Computed values

Crystal & Symmetry & System & Functional & Remark & Result \\
\hline
Li2TiN2 & P-3m1 & +1.2% uniaxial strain along [1-100] & rev-vdW-DF2 & - & theoretical minimum direct band gap 1.399 eV \\
stannite CuZn$_2$GaSe$_4$ & I$\bar{4}$2m, #121 & - & GW (G0W0@r2SCAN) & - & theoretical minimum direct band gap 1.529 eV \\
TiCd$_2$ & P6/mmm, #191 & - & LDA & without LO-TO splitting & ω$_{max}$(Γ) 196 cm-1 \\
ordered Al$_2$S$_2$Te$_{0.5}$Se$_{0.5}$ & Imm2, #44 & - & PBEsol & without LO-TO splitting & ω$_{max}$(Γ) 488 cm-1 \\
PbZnHg$_2$S$_4$ & I$\bar{4}$2m, #121 & - & TASK & - & electron effective mass 0.32 m₀ \\
ordered Si$_{0.5}$Ge$_{0.3}$Sn$_{0.2}$ & R3m, #160 & - & r²SCAN & - & cell length a 4.055 Å; c 49.79 Å; ρ 4.186 g/cm3; average nearest-neighbor distance 2.433 Å; smallest first-neighbour distance of germanium 2.400 Å; maximum first-shell bond length around germanium 2.648 Å \\
PdCuSb2 & P-3m1 & on the lattice of PdAuSb2 & LDA & - & DOS near E$_F$ (about ±0.2 eV) 0.395 states/eV per atom; mean Fermi speed 7.327 10⁵ m/s \\
Ag$_5$ScF$_8$ & C2/m, #12 & - & r²SCAN & - & bulk elastic modulus 47 GPa \\
Ag$_2$HgGeS$_3$Se & Cm, #8 & - & HSE12s & doubtful & directionally averaged hole effective mass (harmonic mean) 0.374 m₀ \\
MnRh$_2$Al$_3$ & P4/mmm, #123 & - & vdW-DF-cx & - & total magnetic moment per atom 0.4 μB/atom \\
Ca$_2$AlNbO$_6$ & I4/m, #87 & - & HSE06 & - & volume per atom 11 A^3/atom \\
Zn$_3$SnSe$_4$ & I$\bar{4}$2m, #121 & - & PBEsol & - & ΔE$_f$ -0.5 eV per atom \\
InAl4P4Sb & R3m & +1.5% uniaxial strain along [11-20] & PBEsol & - & volume per atom 23 A^3/atom \\
Rh3Pd2PtO6 & C2/m & - & r²SCAN & - & DOS near E$_F$ (about ±0.4 eV) 0.177 states/eV per atom; Γ-point frequency of the computational cell's topmost phonon branch 681.8 cm-1; ΔH$_{mix}$ relative to RhPdO$_2$ (R$\bar{3}$m) and RhPtO$_2$ (R$\bar{3}$m) 1.353 meV atom⁻¹ \\
Na3LuBr6 & R3 & - & r²SCAN & - & cell length a 7.291 Å; c 19.71 Å; ρ 3.970 g/cm3; average nearest-neighbor distance 2.802 Å \\
Co$_2$NiSi$_3$P$_6$ & C2, #5 & - & HSE06 & - & volume per atom 16 A^3/atom \\
Y$_2$GeC & R$\bar{3}$m, #166 & - & LDA & - & DOS near E$_F$ (about ±0.2 eV) 0.391 states/eV per atom; mean Fermi speed 4.825 10⁵ m/s \\
SrCaRh2Zn & Imm2 & - & AM05 & - & volume per atom 21 A^3/atom \\
Ag$_5$Al & P4/mmm, #123 & uniaxial strain ε = +0.75% along [100] & HSE06 & - & lowest optical phonon frequency at Γ (imaginary shown as negative) 56.96 cm-1 \\
YScAg$_3$ & Cmcm, #63 & - & PET-MAD-S 1.6 (machine-learned potential) & - & G$_{VRH}$ 25.71 GPa; modulus of elasticity (Hill average) 69.08 GPa; Γ-point frequency of the computational cell's topmost phonon branch 188.6 cm-1; ΔH$_{mix}$ relative to Sc$_2$Ag$_3$ (I4/mmm) and Y$_2$Ag$_3$ (I4/mmm) 13.05 meV atom⁻¹; ν$_{VRH}$ 0.343; speed of sound (longitudinal, polycrystalline) 3.848 km/s \\
La$_2$Rh$_2$AlSi & P4mm, #99 & - & PET-OMat-S (machine-learned potential) & without LO-TO splitting & ω$_{max}$(Γ) 310 cm-1 \\
ZnMnP & P4/nmm, #129 & - & r²SCAN & - & total magnetic moment per atom 0.8 μB/atom \\
Zr$_2$NS & P6$_3$/mmc, #194 & - & r²SCAN & - & volume per atom 15 A^3/atom \\
Mn2CoAl & F-43m & +3% biaxial strain in the (110) plane & r2SCAN+rVV10 & doubtful: the run may have ended in a false, metastable or unconverged electronic or spin state & maximum spin magnetic moment on a single atom 3.683 μ_B \\